Formula; Space group; Functional; Density of states within about 0.2 eV of the Fermi level [states/eV per atom]; Mean Fermi velocity [10⁵ m/s]
hexagonal Ag1 Al1; P63/mmc; MS2; 0.308; 8.933